Calculated properties

Calculations on Zn on Al's site next to interstitial Cu in alpha-Al2O3 in R-3c (charge +1, spin 1/2, about C1 symmetry, nucleus: Al with 6 O at 1.83 to 1.97 Å and 1 Cu at 2.28 Å, 2.28 Å from the atom with the most spin) with PBEsol on HSE06 geometries (remark: the isotropic part lacks core polarization) yield an isotropic ²⁷Al hyperfine coupling a of -5.06 MHz and an axial ²⁷Al hyperfine coupling b (A∥ = a + 2b) of 0.77 MHz.
With r2SCAN on HSE06 geometries, we obtain for a Ti–Li defect pair (TiAl–LiAl) in wurtzite aluminum nitride in P63mc (charge +1, spin 1, about C1 symmetry, nucleus: Al with 4 N at 1.87 to 1.89 Å, 1.89 Å from the atom with the most spin) (remark: the ground state is unsure; the isotropic part lacks core polarization) an isotropic ²⁷Al hyperfine coupling a of -14.2 MHz and an axial ²⁷Al hyperfine coupling b (A∥ = a + 2b) of 0.62 MHz.